r2SCAN+rVV10 predicts that trigonal CsLiReCl6 [P312] has a Re spin moment magnitude (with SOC) of 1.79 Bohr magnetons.